First-principles data

* Ba2 La1 O6 Pt1 (Fm-3m): DFT (r2SCAN) reflectance (450 nm) 14 %, reflectance (550 nm) 12 %, reflectance (633 nm) 10 %, reflectance (650 nm) 10 %
* Al1 Au1 Sc1 Zn1 (F-43m): DFT (r2SCAN) bulk modulus 114 GPa